| crystal | space group | case | method | remark | result |
|---|---|---|---|---|---|
| In$_8$Ga$_3$ | C2/m | - | DFT-r2SCAN | doubtful: the k-mesh, or the interpolation on it, may be too coarse | unit-cell parameter a 10.67 Å; length of lattice vector b 4.355 Å; unit cell dimension c 11.68 Å; angle β between the conventional lattice vectors a and c 102.7 ° |
| Ti$_5$Ge$_2$Si$_3$ | P2/m | 4.5 GPa | DFT-r2SCAN | - | unit-cell parameter a 6.689 Å; length of lattice vector b 2.752 Å; unit cell dimension c 8.094 Å; volumetric mass density 5.397 g/cc; mean nearest-neighbour distance 2.684 Å; minimum first-shell distance around Ge 2.708 Å |